Calculated properties

Q: What does PBE0-D3(BJ)//ωB97X-D3(BJ) give for the gas-phase dissociative ionization e⁻ + TaCl5(py) → TaCl4(py)⁺ + Cl + 2 e⁻ (py: pyridine) (remark: not checked against measurements)?
A: The thermochemical onset at 0 K is 10.10 eV.